First-principles data

## Ta diffusion along the Σ7 (21-30)[0001] symmetric tilt grain boundary in hcp Ru
DFT (r2SCAN) results
remark: this method missed its lab check
activation energy for diffusion along [4-510] (including any defect formation energy): 4.05 eV

## Si diffusion along the Σ9 (114)[1-10] symmetric tilt grain boundary in bcc W
RPBE results
remark: the same calculation in r2SCAN missed its lab check; may depend on the cell's width
activation energy for diffusion along [22-1] (including any defect formation energy): 4.56 eV
minimum activation energy over directions, referenced to bulk diffusion: -2.78 eV
Q_gb − Q_v + E_seg (minimum over directions, E_seg < 0 for segregation): -4.31 eV

## F in fcc Ir: grain-boundary diffusion, Σ9 (221)[1-10] symmetric tilt
RPBE results
remark: the same calculation in r2SCAN missed its lab check
activation energy for diffusion along [1-10] (including any defect formation energy): 1.31 eV
activation energy for diffusion along [11-4] (including any defect formation energy): 3.16 eV
minimum activation energy over directions, referenced to bulk diffusion: -1.49 eV
Q_gb − Q_v + E_seg (minimum over directions, E_seg < 0 for segregation): -3.15 eV

## diffusion of zirconium in bulk molybdenum
RPBE results
remark: the same calculation in r2SCAN missed its lab check
Q (formation + migration): 3.90 eV